Computed values

Task: estimate the r²SCAN+rVV10 result for the reaction Br* + H* → HBr(g) (recombinative desorption) at facing atoms of two dimer rows (Ge-Br and Ge-H) on otherwise H-covered Ge(001)-2×1 (2.56 nm² cell) (remark: not checked against measurements; its electronic state is in doubt).
Answer: ΔE_rxn (separated products) 2.58 eV, ΔE_rxn (adsorbed products, before desorption) 2.26 eV and energy needed to release the adsorbed product into the gas phase 0.31 eV

Q: What does HSE06-D3(BJ)//r²SCAN+rVV10 give for the reaction As(CH3)3(g) → As(CH3)2* + CH3* (dissociative adsorption; As(CH3)2 goes to the As atom and CH3 to the Al atom) at two bonded surface atoms (bare Al and bare As) on clean AlAs(110) (1.36 nm² cell) (remark: r2SCAN+rVV10 missed its lab check on barriers)?
A: The Ea (from the adsorbed state) is 2.22 eV, the transition-state energy relative to the separated reactants is 0.62 eV and the reverse barrier height is 2.03 eV.

Q: What does rev-vdW-DF2 give for (CH3)3CNH2* → CH3C(CH2)(CH3)NH2* + H* on Mo(110) already carrying 10.7 × 10¹⁴ CO/cm² (1.12 nm² cell) (remark: this method missed its lab check on clean surfaces' barriers; it binds differently on the clean surface)?
A: The TS energy shift, covered minus clean surface, gas-referenced is 1.00 eV.

Q: What does DFT-r2SCAN give for a Zn atom (bonded to 4 O; 2.69 Å from the defect) at an O vacancy holding two H (charge +2; as one H on metal and a hydroxyl; the missing O was bonded to 2 Ga and 2 Zn; nearest metals Ga at 1.9 Å, Zn at 1.9 Å, Ga at 2.4 Å, Zn at 2.5 Å and Zn at 3.3 Å) in a-Ga-Zn-O (cation ratio Ga:Zn = 2:1) (remark: such values missed their lab check; a learned potential made the glass)?
A: The C_Q (e²qQ/h) of ⁶⁷Zn is 14.2 MHz and the asymmetry parameter η of the electric field gradient tensor is 0.49.

Task: estimate the DFT-r2SCAN result for an H atom (neighbours Zn at 1.68 Å (which has 3 O), In at 2.08 Å (5 O); nearest O at 2.74 and 2.76 Å) at an O vacancy holding one H (charge +1; as H on metal; the missing O was bonded to 2 In and 2 Zn; nearest metals Zn at 1.9 Å, In at 2.1 Å, Zn at 2.6 Å, In at 3.0 Å and In at 3.6 Å) in a-In-Zn-O (cation ratio In:Zn = 1:1) (remark: such values missed their lab check, which had only other elements; a learned potential made the glass).
Answer: ²H quadrupole coupling constant C_Q 0.045 MHz and asymmetry parameter η of the electric field gradient tensor 0.37

Q: What does r²SCAN+rVV10 give for a freestanding ZrO2 membrane with (010) faces and 6 cation layers, derived from the polar oIII polymorph (Pca2_1) (polar axis c, with 2 NH3 taken up on each face per 27 Å² cell) (remark: the same calculation in HSE06 missed its lab check; sensitive to the arrangement of H; the k-mesh can miss a band edge)?
A: The ionisation energy I from bulk Ev (mean of top and bottom faces) is 4.54 eV.

Q: What does TASK on r²SCAN geometries give for InAlP2, P-4m2 phase, with 1.56% of P replaced by Se (3.4 × 10^20 cm^-3) (ordered alloy, periodic array of neutral dopants, at the undoped r2SCAN lattice, no spin-orbit coupling) (remark: not checked against measurements)?
A: The energy shift of the top of the valence band on doping, with the cores of the host atoms lined up is -0.024 eV, the VBM spectral weight is 98 %, the selenium character of the valence band edge is 0.5 %, the ΔE_CBM (doped minus undoped, host cores aligned) is -0.048 eV, the fraction of spectral weight preserved at the conduction band edge is 88 % and the CBM weight on Se is 2.3 %.

Q: What does DFT-r2SCAN give for interstitial O near the interface of SiO2 on the polar faces of GaN (0.2 Å into the GaN from interface 1, the Ga face, (0001), of GaN against SiO2, bonded to 2 Ga + 1 N at charge +2, bonded to 3 Ga at charge -2) (remark: one site in one model; the same calculation in HSE06 missed its lab check)?
A: The effective electron correlation energy, U_eff, of the defect in charge state 0 is 1.79 eV and the effective electron correlation energy, U_eff, of the defect in charge state -1 is -0.07 eV.

Q: What does RPBE give for Ru occupying an Al site at the coincidence-site-lattice Σ9 (221)[1-10] symmetric tilt boundary in CsCl-type NiAl (one solute atom per 0.74 nm²) (remark: not checked against measurements)?
A: The energy change on moving the solute from a substitutional site in bulk NiAl to the most stable segregation site is -0.82 eV.

Q: What does DFT-r2SCAN give for Al-site Cd in cubic ordered Ga0.25Al0.75P [P-43m, cubic] (an ordered alloy)?
A: The d_min(Cd–P), q = 0 is 2.52 Å, the Cd displacement from the ideal lattice site, charge state 0 is 0.02 Å, the d_min(Cd–P), q = -1 is 2.52 Å and the Cd displacement from the ideal lattice site, charge state -1 is 0.01 Å.

Task: estimate the HSE06 ΔSCF on r²SCAN+rVV10 geometries result for a surface Hf atom (bonded to 5 O and N, and to N of the adsorbate; 1.2 Å below the adsorbate-free surface's top heavy atom) beside intact adsorbed NH3 on aminated m-HfO2(001) surface with bridging NH2 and bridging OH coverages of 3.8 and 3.8 nm⁻², respectively (coverage 0.95 per nm²) (remark: its lab check passed, but had no case like this; the surface is metastable, as it has a lower form; less sure for a transition metal in a compound).
Answer: binding energy offset of the hafnium 4f7/2 photoemission peak from the substrate's own peak -0.19 eV

Task: estimate the r²SCAN + one-dimensional multiphonon theory with HSE06 coupling result for P on Si's site next to a vacancy of Si in zinc-blende SiGe [F-43m] (an ordered alloy, net spin 1 μB at charge 0 and 2 μB at charge -1) (remark: the spin is unsure; the same atoms are lower as another defect; from an extrapolated curve; other routes probably dominate; such values missed their lab check badly, and real capture can be far faster).
Answer: direct NMP electron capture cross section, 300 K, charge state 0 1.1e-21 cm² and hole capture cross-section σp at 300 K via direct multiphonon emission, defect charge q = -1 before capture 9.2e-20 cm²

Q: What does DFT-r2SCAN give for Mg replacing Ti at the (113) twin boundary in C54-phase TiSi2 (substituting for Ti 2.0 Å from the boundary plane, one solute atom per 0.72 nm², with a the shortest axis and c the longest) (remark: not checked against measurements)?
A: The segregation energy from substitutional solution in the TiSi2 bulk (negative when the solute is bound) is -0.51 eV.

Q: What does HSE06 ΔSCF give for an O atom (bonded to 1 H at 0.96 Å, 1 Zn at 2.11 Å and 2 In at 2.16 to 2.25 Å; bonded to the added H; 2.1 Å into the amorphous InGaZnO4 from the interface) at a Ga vacancy with added 3 H (charge 0; 3.0 Å into the amorphous InGaZnO4 from the interface) in a stack of amorphous SiO2/amorphous InGaZnO4 heterostructure (remark: atoms' shifts narrowly missed their lab check; one small model of the interface; includes a wider rearrangement of the stack; an unsure alignment; atoms move off their sites)?
A: The O 1s binding energy shift with respect to the same atom without the defect is 1.86 eV.

Q: What does r²SCAN+rVV10 give for an N atom (bonded to 2 C, and to Cu of the surface) of intact adsorbed pyridine on clean (111)-oriented Cu2O surface (coverage 0.81 per nm²) (remark: another termination may be more stable; the surface is metastable, as it has a lower form; includes a rearrangement of the slab)?
A: The N–C bond length is 1.35 Å, the N–Cu bond length to the surface is 1.88 Å and the height h above the top non-H atom of the adsorbate-free slab is 1.3 Å.

Task: estimate the r²SCAN-D4/SMD//B3LYP-D4 result for the NH3-assisted oxidation by H2O2 in water of the Si-Ge bond in a SiH2(OH)-GeH3 cluster representing SiGe (3 further explicit waters, etchant at 1 mol/L, its parts already together, multistep oxidation) (remark: this method missed its lab check; ωB97M-V's barriers for Ge and SiGe are far above those from measured etch rates).
Answer: activation free energy at 25 °C (largest rise from the reactants or any earlier minimum) 26.1 kJ mol⁻¹ and base-10 logarithm of the per-bond Eyring rate in s⁻¹ at 25 °C and a pre-associated etchant concentration of 1 mol L⁻¹ 8.2

Task: estimate the r²SCAN-D4/SMD//B3LYP-D4 result for the reaction of F⁻ with the Si(SiH3)3–Cl cluster model of halogen-etched Si that breaks the Si–Cl bond in water (2 further explicit waters, etchant at 1 mol/L, associative path) (remark: this method missed its lab check; rough, as its top isn't a saddle).
Answer: activation free energy at 25 °C (largest rise from the reactants or any earlier minimum) 27.7 kJ mol⁻¹ and lg(k/s⁻¹) per bond from Eyring theory at 25 °C and c(etchant) = 1 mol/L 7.9

Q: What does r²SCAN molecular dynamics give for the recoil ejection of MoCl2 from the surface of Cl-doped ML MoS2, 2.9 nm⁻² of Cl on S sites (kick along the outward normal to the group MoCl2 as a whole with ligands that it shared with its neighbours, which has 4 Mo-S and 4 Cl-Mo bonds to the surface and whose Mo lies 1.90 Å below the highest atom, 1.40 nm² cell at 0 K, one trajectory after a recoil of 13.12 eV)?
A: The potential energy change ΔV at 159.54 fs along the trajectory is 8.52 eV, the potential energy change ΔV at 199.58 fs along the trajectory is 8.09 eV, the potential energy change ΔV at 242.05 fs along the trajectory is 9.03 eV and the potential energy change ΔV at 297.26 fs along the trajectory is 9.27 eV.

Task: estimate the r²SCAN on HSE06 geometries result for the complex formed by Hf-site Ga and Hf-site W in ordered Hf0.5Zr0.5O2 [Pc, monoclinic] (polar orthorhombic phase, Hf and Zr in alternate (001) planes, charge -2, spin 3/2, about C1 symmetry, nucleus: Zr with 7 O at 2.04 to 2.25 Å, 3.43 Å from the atom with the most spin) (remark: hardly checked against measurements for such a metal; the isotropic part is numerically unsure by about 3 MHz; the isotropic part lacks core polarization; in a test radical the isotropic part was over 25% off the all-electron value).
Answer: isotropic component of the ⁹¹Zr hyperfine tensor -4.87 MHz

Q: What does r²SCAN+rVV10 give for a surface O atom (bonded to Si, and to Sn of the adsorbate; 0.4 Å below the adsorbate-free surface's top heavy atom) beside the adsorbed product of the step O-H* + Sn(tBu)(NMe2)3 → O-Sn(tBu)(NMe2)2* + HNMe2 on silanol-terminated SiO2 (α-cristobalite, (101) face) with 4.9 single ≡Si–OH sites per nm² (coverage 0.61 per nm²) (remark: the product may have lower forms)?
A: The O–Si bond length is 1.60 Å and the interatomic distance of the O-Sn bond (substrate to adsorbate) is 1.97 Å.

Q: What does PBEsol on r²SCAN+rVV10 geometries give for a short-circuited IrAl(110)/ZrO2(001)/IrAl(110) capacitor with a ferroelectric Pca2_1 film (8 cation planes thick, CsCl-type IrAl strained to fit the film, abrupt single-domain model, polarization counted from cubic fluorite) (remark: the same calculation in r2SCAN+rVV10 missed its lab check; includes any change in the interface's bonding)?
A: The Φn(P away from electrode) − Φn(P toward electrode) is -0.39 eV.

Task: estimate the HSE06 on r²SCAN geometries result for an O atom (bonded to 2 In, 1 Ga and 1 Zn; 2.70 Å from the defect) at interstitial H (charge -1; as H on metal; nearest metals Ga at 1.6 Å, In at 2.9 Å, In at 3.1 Å, Zn at 3.2 Å and In at 3.3 Å) in amorphous In-Ga-Zn oxide (In:Ga:Zn = 10:1:1) (remark: such values missed their lab check; a learned potential made the glass; the structure isn't a minimum in HSE06; usually not the lowest form at this charge).
Answer: ¹⁷O C_Q -1.78 MHz

Task: estimate the rev-vdW-DF2 result for the surface dissociation step H2(ad) → 2 H(ad) on iridium(111) with a pre-existing nitrogen coverage of 5.8 atoms per nm² (1.03 nm² cell) (remark: this method missed its lab check on clean surfaces' barriers; the saddle is mainly another motion than the bond's breaking).
Answer: activation barrier for the back reaction starting from separately adsorbed products 0.88 eV and energy of the activated complex relative to the reactant in the gas phase -0.05 eV

Q: What does PBEsol ΔSCF on r²SCAN+rVV10 geometries give for an N atom (in C9H17HfN2; bonded to 2 C and Hf; one of 2 alike) of reacted HfCp(NMe2)3 (split into C9H17FHfN2 (with F from the slab, with no bond to the surface) and C2H6N (on Si)) on Si(100)-(2×1):F with F–Si–Si–F dimers (coverage 0.85 per nm²) (remark: its lab check passed, but had no case like this; other products may be lower)?
A: The N 1s binding energy (referenced to the vacuum level of the adsorbate-free surface, calibrated to one measured line) is 403.60 eV.

Task: estimate the r²SCAN ΔSCF on r²SCAN+rVV10 geometries result for a surface Al atom (bonded to 6 Al, and to N of the adsorbate; 0.6 Å above the adsorbate-free surface's top heavy atom; one of 2 alike) beside intact adsorbed Hf(NEtMe)4 on bare Al(111) surface (coverage 0.69 per nm²) (remark: its lab check passed, but had no case like this).
Answer: Al 2p3/2 core-level binding energy relative to EF (calibrated against one experimental peak) 72.98 eV, binding energy offset of the aluminum 2p3/2 photoemission peak from the substrate's own peak 0.33 eV, initial-state contribution to the Al 2p3/2 core-level shift relative to the substrate peak 0.29 eV and Al 2p3/2 final-state shift vs. the substrate line 0.04 eV

Task: estimate the DFT-r2SCAN result for an interstitial H atom near the interface of a SiO2 layer on Ge(001) (2.4 Å into the amorphous SiO2 from interface 2, bonded to 1 O at charge +1, bonded to 1 H at charge -1) (remark: one site in one model; the defect moves or rebonds away from this site; its depth differs with its charge; the same calculation in HSE06 missed its lab check).
Answer: effective electron correlation energy, U_eff, of the defect in charge state 0 -2.01 eV

Q: What does PBEsol on r²SCAN geometries give for an extra Rh atom in amorphous SiBCN with 8% H (charge 0, mean over cells) (remark: not checked against measurements; the glass is a bond-switching model; the guest binds to a flaw of the glass in some cells; charge or spin leaves the guest in some cells; may be too low, as a lower state was found)?
A: The energy barrier to migrate 10 Å from the most stable site is 3.13 eV.

Q: What does rev-vdW-DF2//r²SCAN+rVV10 give for the reaction Y* + 3 F* + 3 CH3OH(g) → Y vacancy + Y(OCH3)3(g) + 3 HF(g) at a top Y atom (originally bonded to 3 O and 3 F) on bixbyite-structure Y2O3(111) fluorinated to 3.1 F per nm² (1.94 nm² cell) (remark: r2SCAN+rVV10 missed its lab check on which materials etch)?
A: The energy of the overall reaction per atom removed is 9.56 eV.

Task: estimate the DFT-r2SCAN result for a Ga atom (bonded to 4 O; to 5 O without the defect; 2.37 Å from the defect) at an O vacancy holding one H (charge +1; as H on metal; the missing O was bonded to 2 In and 2 Ga; nearest metals Ga at 1.9 Å, Ga at 2.4 Å, In at 2.4 Å, In at 2.8 Å and In at 3.4 Å) in a-In–Ga–Zn–O with cation ratio In:Ga:Zn = 2:3:1 (remark: not checked against measurements; a learned potential made the glass; without the cell's charged background, about 0.2 eV higher per unit of positive charge; with the core hole its sign may differ).
Answer: initial-state Ga 1s core-level binding energy shift relative to the Ga average in the defect-free film 0.31 eV and change in the atom's initial-state Ga 1s binding energy on introducing the defect -0.09 eV

Q: What does LDA on r²SCAN+rVV10 geometries give for a substrate-free film of 6 cation layers cut parallel to (0001) from a wurtzite-type ZnO crystal (P63mc) (2×2 cell, with 3 × (Cl⁻ added on the positive face and H⁺ added on the negative face) per 36 Å² cell) (remark: not checked against measurements; unsure, as the film's gap is nearly or fully closed in r2SCAN+rVV10; includes the effect of the field from its faces' net charge; the bare film is only metastable)?
A: The total-energy change per pair of compensating surface charges, relative to the bare film, with HCl consumed (negative if favored) is -2.020 eV.

Q: What does r²SCAN on HSE06 geometries give for the complex formed by Si-site Mg and an interstitial F atom in 4H-SiC (4H polytype, charge +1, spin 1, on the quasi-cubic site of Si, about Cs symmetry, nucleus: Si with 4 C at 1.85 to 1.95 Å and 1 Mg at 2.58 Å, 1.87 Å from the atom with the most spin, mean of 2 alike)?
A: The ∫(ρ↑ − ρ↓) dV over the atom's Voronoi cell is 0.006 electrons.

Task: estimate the ωB97M-V/SMD//B3LYP-D4 result for the second transition state in the aqueous cleavage of the Si-N bond of Si(CH3)(NH2)2-NHSiH3 (a cluster model of SiCN) by OH⁻ with N(CH3)4⁺ (3 further explicit waters, etchant at 1 mol/L, its parts already together, associative path; at this point: Si-N breaks and H transfer).
Answer: Wiberg bond index of the Si–N bond to the leaving group 0.40, intrinsic atomic orbital partial charge on the central silicon atom 1.65 e and leaving N atom charge (IAO) -1.05 e